Q: What does HSE06 give for InAgS2O8 (C2/m)?
A: The calculated electronic band gap is 4.5 eV.

Task: estimate the rev-vdW-DF2 result for the (0001) surface of rhodium (Rh) (R-3m) (4.4 Å slab) (remark: doubtful: it includes the strain energy of another functional's geometry).
Answer: γ_surf 2.3 J m⁻²

Task: estimate the r²SCAN+D3(BJ) result for VMoS3Se (Cm).
Answer: unit-cell parameter a 25.01 Å, cell length b 3.202 Å, lattice parameter c 5.560 Å, density ρ 4.917 g/cm^3, mean NN distance 2.374 Å and β angle of the conventional unit cell 102.3 degrees

Task: estimate the PBEsol result for the (001) surface of FeCa2N2 (C2/m) (5.6 Å slab) (remark: not the ground state).
Answer: net magnetization 0.4 μ_B/atom

Q: What does r²SCAN-L give for Pd-site Ni (site 1 of 5) in AlZnPd14 (P4/mmm) (1-in-28 replacement) (remark: doubtful: it includes the strain energy of another functional's geometry)?
A: The ΔE_sub is 0.5 eV.

Task: estimate the r²SCAN+SOC result for a neutral Al-on-Au antisite (5-fold site) in Ca2Au3Zn4Al (P-4m2) (30-atom cell).
Answer: mean density of states in a window of roughly ±0.4 eV centred on E_F 0.405 states/eV per atom

Q: What does r²SCAN+rVV10 give for Se-site As (site 2 of 2) in MoSeTe (Imm2) (1-in-8 replacement)?
A: The ΔE_sub is 1.4 eV.

Task: estimate the r²SCAN result for Sc-site Cd (site 3 of 3) in ordered Sc0.375In0.375Al0.25N (C2) (1-in-6 replacement).
Answer: calculated largest energy gap near the Fermi level 2.055 eV and calculated energy of the lowest unoccupied state relative to the highest occupied state 0.000 eV